Calculated properties

rVV10 predicts that trigonal HgInTeI (P3m1) ((0001) in-plane biaxial strain of -0.8%) has a harmonic mean of the directional hole effective masses of 0.278 m_0, an elastic strain energy of 0.531 meV per atom and a direction-averaged in-plane stress σ<sub>ip</sub> (positive for tension) of -0.300 GPa.